Crystal  Case  Theory  Remark  Segregation energy from the fifth atomic layer to the second atomic layer (negative if favourable) [eV]  Fifth-to-third-layer segregation energy, negative if favourable [eV]
H-terminated 4H-SiC(11$\bar{2}$0)  neutral S atom on C's site, calculated in a cell of 1.07 square nanometers  rev-vdW-DF2//r²SCAN+rVV10  r2SCAN+rVV10 missed its lab check  -0.98  -0.02